{"compound": "CaAgZn4", "space_group": "F-43m", "system": "neutral missing Zn atom, 24-atom cell", "method": "PBEsol", "remark": "doubtful", "density of states within about 0.4 eV of the Fermi energy [states/eV per atom]": 0.351}
{"compound": "AgGa2Al5", "space_group": "C2/m", "system": "Zn substituting for Ag, 1 in 4", "method": "HSE06", "density of states within about 0.4 eV of the Fermi energy [states/eV per atom]": 0.303}
{"compound": "Ca2MnPt4Ga3", "space_group": "P-4m2", "system": "neutral Ca on the Pt site (site 2 of 3), 30-atom cell", "method": "PBEsol", "density of states within about 0.4 eV of the Fermi energy [states/eV per atom]": 0.512, "degree of spin polarisation around E_F [%]": -13.47, "net spin magnetization integrated over the cell [Bohr magnetons]": 11.96, "largest local spin magnetic moment μ_spin [Bohr magnetons]": 3.668}
{"compound": "MgCd2SSe2", "space_group": "Immm", "system": "neutral missing Cd atom, 30-atom cell, from the pure elements", "method": "PBEsol", "formation energy E_f [eV]": 2.32}
{"compound": "Ca2IrZn6", "space_group": "P-3m1", "method": "OFR2", "remark": "doubtful", "density of states within about 0.2 eV of the Fermi energy [states/eV per atom]": 0.334}
{"compound": "Ru3CoNi2Al6", "space_group": "I4/mmm", "system": "neutral Al on the Ru site (site 2 of 2), 24-atom cell, from the pure elements", "method": "MACE-MPA-0 (machine-learned potential)", "formation energy E_f [eV]": 1.73}
{"compound": "Ag2ZnF5", "space_group": "Cmcm", "system": "(001) surface, 10.6 Å film", "method": "MS-B86bl", "density of states within about 0.2 eV of the Fermi energy [states/eV per atom]": 0.630}
{"compound": "Mg3Pt2PdGa3", "space_group": "P-62m", "system": "(10-10) facet, 12.0 Å film", "method": "HSE06", "calculated band-gap energy [eV]": 0.00}
{"compound": "AgBSe2", "space_group": "P-1", "method": "N12-SX", "electron effective mass [m₀]": 0.38}
{"compound": "Sc4GeS3", "system": "(100)-oriented film, about 8 Å thick", "method": "PBEsol", "remark": "doubtful", "density of states within about 0.2 eV of the Fermi energy [states/eV per atom]": 0.331}
{"compound": "Ti2GaN", "space_group": "P63/mmc", "system": "W substituting for Ga, 1 in 8", "method": "optPBE-vdW", "remark": "doubtful: it includes the strain energy of another functional's geometry", "ΔE_sub [eV]": 2.04}
{"compound": "BaIrPtS2O4", "space_group": "C2", "method": "r2SCAN", "remark": "doubtful: the cell and its end members may not have kept one structure", "E_mix (ref. BaIrPtO6 and BaIrPtS6, both P312) [meV/atom]": 37.49}